Pb3Te2I2 (space group C2/m) by r2SCAN with spin–orbit coupling => spin-orbit-induced spin splitting in the valence band 0.00 meV, coefficient α of the SOC-induced valence-band spin splitting 0.00 eV Å, conduction-band spin splitting 0.00 meV, spin-splitting coefficient αCB 0.00 eV Å
orthorhombic Rb2ZrAs2 (space group No. 72) by r2SCAN with spin–orbit coupling => spin-orbit-induced spin splitting in the valence band 0.00 meV, coefficient α of the SOC-induced valence-band spin splitting 0.00 eV Å, conduction-band spin splitting 0.00 meV, spin-splitting coefficient αCB 0.00 eV Å
orthorhombic Tl3I2Br (space group No. 71) by r2SCAN with spin–orbit coupling => spin-orbit-induced spin splitting in the valence band 0.00 meV, coefficient α of the SOC-induced valence-band spin splitting 0.00 eV Å, conduction-band spin splitting 0.00 meV, spin-splitting coefficient αCB 0.00 eV Å
cubic NaTl2RhF6 (space group No. 225) by r2SCAN with spin–orbit coupling => spin-orbit-induced spin splitting in the valence band 0.00 meV, coefficient α of the SOC-induced valence-band spin splitting 0.00 eV Å, conduction-band spin splitting 0.00 meV, spin-splitting coefficient αCB 0.00 eV Å